* monoclinic nitrogen tetroxide(100) slab: r2SCAN+rVV10 surface energy 0.10 J/m2
* V5C2(11-1) slab (space group P-1, No. 2): r2SCAN surface energy 2.96 J/m2
* KBa2Nb3O9(10-11) slab (space group P-3m1, No. 164): r2SCAN surface energy 1.47 J/m2
* Au2Cd3(11-20) slab (space group P-3m1, No. 164): r2SCAN surface energy 0.75 J/m2
* AgCuCdGeSe4(110) slab (space group I-4, No. 82): r2SCAN (remark: perhaps lowered by a distortion) surface energy 0.50 J/m2
* AgCuCdSiSe4 (space group Pc), (110) surface: r2SCAN surface energy 0.24 J/m2
* NaAlSe2(110) slab (space group I4/mcm, No. 140): r2SCAN (remark: may be polar) surface energy 0.95 J/m2
* BaPd2S3 (space group P21/m), (10-2) surface: r2SCAN+rVV10 (remark: may be polar) surface energy 0.81 J/m2
* CaMg4Au2(310) slab (space group P42/mnm, No. 136): r2SCAN surface energy 0.86 J/m2
* chalcopyrite ZnGeSb2 (space group I-42d), (101) surface: PBEsol surface energy 0.61 J/m2
* MoAlSi(11-22) slab (space group P3212, No. 153): r2SCAN surface energy 2.34 J/m2
* SnV6O12 (space group R-3), (0001) surface: r2SCAN surface energy 0.93 J/m2
* Sc2MgGe2(221) slab (space group P4/mbm, No. 127): r2SCAN surface energy 1.33 J/m2
* InGeTe3(10-12) slab (space group P-31m, No. 162): r2SCAN surface energy 0.14 J/m2
* Sr3CaIr2O9 (space group P-3m1), (10-11) surface: r2SCAN (remark: perhaps lowered by a distortion) surface energy 1.17 J/m2
* SrAg2Se2(10-13) slab (space group P-3m1, No. 164): r2SCAN+rVV10 surface energy 0.56 J/m2
* RbK2TbV2O8(01-12) slab (space group P-3m1, No. 164): r2SCAN+rVV10 surface energy 0.66 J/m2
* beta-GaSe (space group P63/mmc), (0001) surface: r2SCAN+rVV10 surface energy 0.13 J/m2
* Tl2MnSnSe4(100) slab (space group I-42m, No. 121): r2SCAN surface energy 0.20 J/m2
* hexagonal Laves phase MgIr2(10-11) slab: PBEsol surface energy 2.04 J/m2
* Hf2Mo2C3(201) slab (space group C2/m, No. 12): r2SCAN surface energy 2.34 J/m2
* Cd2Ru2O7 (space group Fd-3m), (211) surface: r2SCAN surface energy 1.42 J/m2
* NbCuSi(101) slab (space group Pnma, No. 62): r2SCAN surface energy 2.33 J/m2
* ordered In0.75Ga0.25Sb(211) slab (space group I-42m, No. 121): r2SCAN+rVV10 surface energy 0.66 J/m2
* Mn3Fe13(211) slab (space group Amm2, No. 38): r2SCAN surface energy 2.40 J/m2
* CuZn2GaTe4(101) slab (space group I-42m, No. 121): r2SCAN+rVV10 surface energy 0.58 J/m2
* trigonal yttrium oxysulphide(0001) slab: r2SCAN+rVV10 surface energy 1.23 J/m2
* Zr4Zn2O(001) slab (space group C2/m, No. 12): r2SCAN surface energy 1.81 J/m2
* lithium iodide(20-21) slab (space group P63mc, No. 186): r2SCAN+rVV10 surface energy 0.27 J/m2
* Lu2ZrO5(10-1) slab (space group C2/c, No. 15): r2SCAN (remark: may be polar) surface energy 1.95 J/m2
* Ta4BeAl(101) slab (space group P4/mcc, No. 124): r2SCAN surface energy 2.93 J/m2
* Cu2HgSiTeS3(110) slab (space group Cm, No. 8): r2SCAN+rVV10 surface energy 0.49 J/m2